Computed values

1. BaCu2O2 [Fmmm]: r2SCAN, averaged at 300 K direction-averaged hole mass 0.68 m_e
2. rock salt NaF: HSE06 computed lowest direct bandgap 8.73 eV; vs observed: band gap = 11.5 eV (approximate value)